{"formula": "GaAl2BN4", "sg": "I-4", "xc": "PET-OMat-S (machine-learned potential)", "lowest zone-center optical phonon frequency (negative if imaginary) [cm^-1]": 273.9, "average lattice thermal conductivity at 300 K [W/mK]": 56.49, "lattice contribution to the thermal conductivity normal to the c axis at 300 K [W/mK]": 60.59, "κL,c(300 K) [W/mK]": 48.30, "lattice thermal conductivity (κxx + κyy + κzz)/3 at 300 K with one isotope per element [W/mK]": 59.68}
{"formula": "Cd3PBrI2", "sg": "Pm", "case": "+0.75% uniaxial strain along [010]", "xc": "PBEsol", "remark": "doubtful", "orientationally averaged electronic relative permittivity εr,∞": 5.538, "direction-averaged n(0)": 2.353}
{"formula": "rhombohedral graphite (carbon)", "case": "-3.6% biaxial strain in the (0001) plane, other dimensions held", "xc": "GFN1-xTB (tight binding)", "ΔE vs. the undeformed cell [meV/atom]": 115.4, "average in-plane stress (tensile positive) [GPa]": -65.32}
{"formula": "Co2Fe3", "sg": "C2/m", "xc": "MACE-MPA-0 (machine-learned potential)", "atomic volume [Å^3/atom]": 11.7}
{"formula": "BaSr3Ni4Si4", "sg": "I4mm", "case": "+2.25% biaxial strain in the (100) plane, other dimensions held", "xc": "PBEsol", "DOS near EF (about ±0.4 eV) [states/eV per atom]": 0.709, "ΔE vs. the undeformed cell [meV/atom]": 4.947, "average in-plane stress (tensile positive) [GPa]": 1.483}
{"formula": "Be2C3", "sg": "Pnnm", "case": "+3.6% uniaxial strain along [010]", "xc": "r2SCAN", "atomic volume [Å^3/atom]": 8.4}
{"formula": "CdZn5STe3Se2", "sg": "Cm", "xc": "rev-vdW-DF2", "atomic volume [Å^3/atom]": 26.7}
{"formula": "KNaAg2C4N4", "sg": "P2/m", "xc": "HSE06", "lowest zone-center optical phonon frequency (negative if imaginary) [cm^-1]": 24.57}
{"formula": "TiCoSi", "sg": "P4/nmm", "case": "at 5 GPa", "xc": "r2SCAN", "lowest zone-center optical phonon frequency (negative if imaginary) [cm^-1]": 177.4}
{"formula": "Sn4SeS3", "sg": "Cm", "xc": "PET-MAD-S 1.6 (machine-learned potential)", "remark": "doubtful: it includes the strain energy of another functional's geometry", "mixing energy relative to SnS and SnSe in the P21/m structure [meV/atom]": 2.74}
{"formula": "TaVWRu", "sg": "P4mm", "case": "-4.5% uniaxial strain along [110]", "xc": "WC", "DOS near EF (about ±0.2 eV) [states/eV per atom]": 0.514, "average band velocity magnitude at EF [10⁵ m/s]": 3.348}
{"formula": "Sb2S2Te", "sg": "R-3m", "case": "+1.5% biaxial strain in the (0001) plane, other dimensions held", "xc": "PBEsol+D3", "ΔE vs. the undeformed cell [meV/atom]": 4.749, "average in-plane stress (tensile positive) [GPa]": 1.957}
{"formula": "Mg4CuAg3Sb4", "sg": "P-43m", "xc": "r2SCAN", "ΔHf [eV atom⁻¹]": -0.28}
{"formula": "Ba6ZrSe5S3", "sg": "Fmm2", "xc": "r2SCAN", "ΔHf [eV atom⁻¹]": -2.24}
{"formula": "Mg2ZnS3", "sg": "P-3m1", "case": "on the lattice of Mg2ZnSe3", "xc": "HSE12s", "calculated band gap Eg [eV]": 2.46}
{"formula": "CuAgHgI4", "sg": "I-4", "xc": "r2SCAN+D3(BJ)", "harmonic mean of the directional hole effective masses [m_0]": 0.567, "Γ-point frequency of the computational cell's topmost phonon branch [cm^-1]": 147.3, "mixing energy relative to Ag2HgI4 and Cu2HgI4 in the I-42m structure [meV/atom]": -1.973}
{"formula": "Ag2Au", "sg": "Immm", "xc": "r2SCAN", "DOS near EF (about ±0.2 eV) [states/eV per atom]": 0.258, "average band velocity magnitude at EF [10⁵ m/s]": 11.94, "unscreened plasma energy averaged over polarisation directions [eV]": 8.262, "orientation-averaged ρλ product [10⁻¹⁶ Ω m²]": 9.893}
{"formula": "Na2ScPS4", "sg": "P2/m", "xc": "r2SCAN+D3(BJ)-ATM", "harmonic mean of the directional hole effective masses [m_0]": 0.398}
{"formula": "Sb3GaP4", "sg": "P3m1", "xc": "PBEsol", "ΔHf [eV atom⁻¹]": 0.14}
{"formula": "Sc3O", "sg": "R-3c", "xc": "MS1", "DOS near EF (about ±0.2 eV) [states/eV per atom]": 1.038}
{"formula": "TiPt2Ga", "sg": "P63/mmc", "xc": "MS0", "DOS near EF (about ±0.2 eV) [states/eV per atom]": 0.437}
{"formula": "Mg2InN", "sg": "P63/mmc", "xc": "HSE06", "calculated band gap Eg [eV]": 0.00}
{"formula": "Ir2AuZn3", "sg": "Cmmm", "xc": "HSE06", "remark": "without LO-TO splitting", "highest phonon wavenumber at q = 0 (without LO–TO splitting) [cm^-1]": 220}
{"formula": "CdGa4As4Se", "sg": "R3m", "xc": "PET-OMat-S+D3(BJ) (machine-learned potential)", "ΔHf [eV atom⁻¹]": -0.32}